First-principles data

compound & symmetry & functional & result \\
\hline
Al₂SSe & P6̄m2 & GW (G₀W₀@PBEsol) & computed band gap 2.15 eV \\
Mo2W2Se7Te & P3m1 & PBE+D3(BJ) & heat of formation -0.54 eV per atom \\